Calculated properties

VMoC (space group P3m1), (01-11) slab, terminated by Mo over C by r2SCAN meta-GGA → workfunction 4.59 eV
Ta6CN2 (space group P-31m), (10-10) slab, terminated by Ta2N over Ta2C by r2SCAN meta-GGA → workfunction 3.91 eV
SrMg3Si3 (space group Cmcm), (100) surface, ending in SrMg3Si3 over SrMg3Si3 by r2SCAN meta-GGA → workfunction 3.73 eV
B2 RhAl, (1 1 1) slab, terminated by Al over Rh by r2SCAN meta-GGA → workfunction 4.64 eV
Zn2GeSiP4 (space group I-4), (1 0 1) slab, terminated by P over Zn by r2SCAN meta-GGA → workfunction 5.54 eV
LaPd2O4 (space group I41/a), (0 0 1) slab, terminated by La over 2 O by r2SCAN meta-GGA → workfunction 2.99 eV
Mo3NiB3 (space group Cmcm), (001) surface, ending in MoB over MoB and MoB by r2SCAN meta-GGA → workfunction 4.26 eV
LaPdAsO (space group P4/nmm), (1 0 0) slab, terminated by LaPdAsO over LaPdAsO by r2SCAN meta-GGA → workfunction 3.64 eV